DFT results

short-circuited Pd(111)/wurtzite AlN(0001)/Pd(111) capacitor, 8 cation planes thick, fcc Pd strained to fit the film, abrupt single-domain model, at the interface that the polarization points away from by r2SCAN+rVV10 (remark: not checked against measurements) → N(film)–Pd(electrode) contacts per unit interface area 12.0 per nm², min. contact length (film N to electrode Pd) 2.13 Å, average N–Pd contact length (N in the film, Pd in the electrode) 2.14 Å, Al(film)–Pd(electrode) contacts per unit interface area 28.0 per nm², min. contact length (film Al to electrode Pd) 2.71 Å, average Al–Pd contact length (Al in the film, Pd in the electrode) 2.95 Å
short-circuited TiN(111)/Pca2_1-Hf0.5Zr0.5O2(001)/TiN(111) heterostructure with each electrode terminated by its Ti plane, 8 cation planes thick, ordered alloy, at +2% biaxial strain, rock-salt TiN strained to fit the film, abrupt single-domain model, polarization counted from cubic fluorite, planes counted from the interface that the polarization points away from by r2SCAN+rVV10 (remark: not checked against measurements) → plane-resolved DOS at E = EF in cation plane no. 7 0.15 per eV per cation, plane-resolved DOS at E = EF in cation plane no. 8 0.31 per eV per cation
Σ85 (11 7 0)[001] symmetric tilt grain boundary in bcc Mo by r²SCAN → smallest distance between two Mo atoms 2.43 Å
CoSi2 (cobalt disilicide) (space group Fm-3m), free-standing 3.07 nm thick (111) film, 30 atomic layers thick, terminated on each side by Si 0.77 Å above the next Co plane before relaxation, ordered top-side F adsorption at 8.2×10¹⁴ atoms/cm², [10-1] transport at 300 K, resolved by projection onto atom-centered spheres by r²SCAN → relative contribution of atomic layer 6 from the top (silicon) to the ballistic conductance 0.9 %, relative contribution of atomic layer 7 from the top (silicon) to the ballistic conductance 0.8 %, relative contribution of atomic layer 8 from the top (cobalt) to the ballistic conductance 6.7 %, relative contribution of atomic layer 9 from the top (silicon) to the ballistic conductance 1.0 %, relative contribution of atomic layer 10 from the top (silicon) to the ballistic conductance 0.9 %, relative contribution of atomic layer 11 from the top (cobalt) to the ballistic conductance 7.5 %
RP-structured Ca3Zr2O7, orthorhombic Cmc2_1, stress-free, axes of the undistorted Ruddlesden-Popper cell, a ≤ b by LDA (remark: the same calculation in r2SCAN+rVV10 missed its lab check) → wavenumber of the soft transverse optical phonon polarised along a 193 cm^-1, soft-mode frequency (E ∥ b) 193 cm^-1, soft-mode frequency along the c axis 94 cm^-1, fractional soft-mode contribution to ε_ion along a 0.11, soft-mode fraction of the ionic dielectric constant along b 0.11, Δε_soft/ε_ion along c 0.20
Zr (space group P63/mmc), Re on Zr's site at the I2 stacking fault on (0001) by r²SCAN (remark: this method missed its lab check; a lower structure may be missing; may be too low, as whole planes slid) → Δγ per 1% of sites (dilute random solution estimate) -14.8 mJ/m²
bimolecular gas-phase exchange B(CH3)3 + BH3 → BH(CH3)2 + BH2CH3 by PW6B95-D3(BJ)//ωB97X-D3(BJ) (remark: not checked against measurements) → enthalpy change from reactants to products at 298 K -6.6 kJ mol⁻¹
gaseous InBr3(OMe2), name: tribromo(dimethyl ether)indium by B2GP-PLYP-D3(BJ)//ωB97X-D3(BJ) (remark: not checked against measurements) → vertical ionisation energy (VIE) 10.21 eV, adiabatic ionisation energy 9.37 eV, EA_v 0.44 eV, adiabatic electron affinity for forming the anion as weakly bound fragments 1.61 eV, VDE (fragmented anion, loosely held together) 3.46 eV
cubic aluminum arsenide, Al-site Zn, [defect] = 1×10²⁰ cm⁻³, q = -1, ignoring scattering from mobile carriers by r2SCAN + T-matrix and Boltzmann transport (remark: this method missed its lab check on dopants that give free carriers; the defect's scattering is probably a little low) → ⟨τph-def⁻¹⟩ at 0.5 THz 0.0060 ns⁻¹, ⟨τph-def⁻¹⟩ at 1 THz 0.14 ns⁻¹, ⟨τph-def⁻¹⟩ at 1.5 THz 1.4 ns⁻¹, ⟨τph-def⁻¹⟩ at 2 THz 21 ns⁻¹, ⟨τph-def⁻¹⟩ at 3 THz 50 ns⁻¹, ⟨τph-def⁻¹⟩ at 4 THz 38 ns⁻¹
GeSi3 (space group P-4m2), Ge-site Te, alloy with an ordered atomic arrangement by DD-RSH-CAM (remark: not converged with the cell's size; a less sure level; may be too deep; this method missed its lab check) → donor level (+1/0) above Ev 0.84 eV, donor level (+1/0) below Ec 0.06 eV
aqueous [Al(H3SiO4)(H2O)5]²⁺, octahedral, singlet, ligand bound by 1 O, protonated at O ×3; ligand, in any protonation state: silicate by B3LYP-D4/C-PCM with no outer waters → Al–O(ligand) distance 1.784 Å, shortest Al–O(water) distance 1.928 Å, Al–H2O bond length (max) 1.950 Å
single oxygen vacancy flanked by 2 N that substitute for 2 O, near the interface of amorphous Al2O3 on amorphous InGaZnO4, 1.2 Å deep in a-Al2O3, measured from interface 1 by HSE (remark: one site in one model; a metastable level; includes a wider rearrangement of the stack; an unsure charge correction; this method missed its lab check) → (+2/+1) charge transition level above the VBM of amorphous InGaZnO4 1.48 eV
a-In-Ga-O (cation ratio In:Ga = 1:1), O atom (bonded to 1 In and 2 Ga at 1.82 to 2.28 Å), sample 4, generated by quenching, no defect introduced by HSE06 on r2SCAN geometries (remark: such values missed their lab check; a learned potential made the glass) → ¹⁷O QCC (C_Q) 6.09 MHz
B2 nickel beryllide by GGA-PBEsol (remark: not checked against measurements; the lattice has imaginary phonons at 295 K in one or more functionals) → resistivity–mean free path product, constant-λ approximation 7.16 ×10⁻¹⁶ Ω m²
amorphous mixed oxide of indium, gallium and zinc in the atomic proportions 2:1:1, In atom (bonded to 5 O; 2.97 Å from the defect) at an O vacancy holding two H (charge 0; as two H on metals; the missing O was bonded to 2 Ga and 1 Zn; nearest metals Ga at 1.9 Å, Zn at 1.9 Å, Ga at 2.2 Å, Ga at 2.8 Å and In at 3.6 Å) by HSE06 on r2SCAN geometries (remark: such values missed their lab check, which had only other elements; a learned potential made the glass; includes a lasting rearrangement of the glass) → QCC C_Q for In-115 196 MHz
addition reaction MoO2I2 + HI → MoO(OH)I3 in the gas phase by transition-state theory with Eckart tunneling on PW6B95-D3(BJ)//ωB97X-D3(BJ) (remark: not checked against measurements; part of the path wasn't followed, so the barrier may be higher; may be far slower at low pressure) → log10 k_HPL at 100 °C (k in cm³/molecule/s) -20.6, log10 k_HPL at 200 °C (k in cm³/molecule/s) -19.3, log10 k_HPL at 300 °C (k in cm³/molecule/s) -18.3, log10 k_HPL at 400 °C (k in cm³/molecule/s) -17.6
clean (010)-oriented NiSi surface (Pnma convention, b shorter than a and c), reacted SiMe3F (split into C3H9Si (on Si) and F (on Si)), surface coverage 0.89 nm⁻² by r2SCAN on r2SCAN+rVV10 geometries (remark: the thin slab distorts; the surface is metastable, as it has a lower form; other products may be lower) → work function Φ of the adsorbate/substrate system 4.48 eV
Sc substituting for one Ru atom at a depth of 1.3 Å in Al-terminated RuAl(100) by RPBE on rescaled rev-vdW-DF2 geometries (remark: the same calculation in rev-vdW-DF2 missed its lab check on pure metals) → formation energy of substitutional Sc on the Ru site (referenced to the elemental solids) 1.07 eV, energy of segregation from the corresponding site 4.3 Å deep to this site (negative if favorable) 0.77 eV
N on O's site in amorphous InGaZnO4 of low density (4.75 g/cm³), mean over sites by HSE (remark: a learned potential made the glass; not checked against measurements, and a related check on crystals missed; a single hole may be bound too weakly) → effective U of the defect 0.47 eV
CH4 adsorbed on Si(100)-(2×1), with one NH2 and one H on each dimer, and every NH2 on the same side of the row, coverage 0.85 per nm², intact by r2SCAN+rVV10 → net Bader charge of the adsorbate -0.01 e, VL shift upon adsorption -0.03 eV
[SnF3(OH)2(H2O)]⁻ anion in water, octahedral coordination, spin singlet by ωB97M-V/SMD//B3LYP-D4 with no outer waters → smallest Sn–F Wiberg bond index (WBI) 0.44, maximum Sn–F Wiberg bond index 0.46, WBI of the Sn–O(hydroxide) bond 0.61, WBI(Sn–OH₂) 0.26
Mo(CO)4 on Si-terminated Mo5Si3(110) by rev-vdW-DF2 → shortest Mo-Si distance (adsorbate Mo, surface Si) 2.54 Å, d_min(Mo_ads-Mo_surf) 3.08 Å, shortest C-Mo distance (adsorbate C, surface Mo) 2.08 Å, shortest O-Mo distance (adsorbate O, surface Mo) 2.20 Å, r_max(Mo–C), adsorbate-internal bonds 2.21 Å, r_max(C–O), adsorbate-internal bonds 1.25 Å
the gas-phase abstraction Sc(MeCp)3 + H → Sc(cyclo[C(CH2)CHCHCHCH])(MeCp)2 + H2 by r2SCAN-D4//ωB97X-D3(BJ) (remark: the same calculation in ωB97M-V missed its lab check on transition metals' reaction enthalpies) → enthalpy change from reactants to products at 298 K -103.7 kJ mol⁻¹
the gas-phase dissociative electron attachment e⁻ + Mo(C2H4)(CO)5 → Mo(CO)5⁻ + C2H4 by PBE0-D3(BJ)//ωB97X-D3(BJ) (remark: not checked against measurements) → 0 K thermochemical limit for the reaction -0.81 eV